First-principles data

Compound & Space group & System & Theory & Work function Φ [eV] \\
\hline
TaNiP & Pnma & (013) surface, no spin & PBEsol & 4.43 \\
Ho2InGe2 & P4/mbm & (201) surface & r2SCAN & 3.93 \\
NiIrO4 (nickel iridium oxide) & Cmmm & (010) slab & r2SCAN & 6.83 \\
La4NiS3 (lanthanum nickel sulfide) & P2/c & (10-1) slab, NSP calculation & r2SCAN & 2.46 \\